DFT results

RPBE ΔSCF on r²SCAN+rVV10 geometries run on Ru(0001), with a quarter layer of O in hcp hollows (2×2), C atom (in C9H15Pt; bonded to 3 H and Pt; one of 3 alike) of the adsorbed product of the step Pt(MeCp)Me3 → C9H15Pt* + H* (Pt(MeCp)Me3 dissociates at a C-H bond of the ring's methyl), coverage 0.99 per nm² (remark: not checked against measurements; the product may have lower forms; a charge-transfer final state, so the main line may lie higher) finished: ΔBE(C 1s) vs. C bonded to 3 H and Pt in MeCpPtMe3(g), after adding the work function Φ of the adsorbate-free surface = -0.19 eV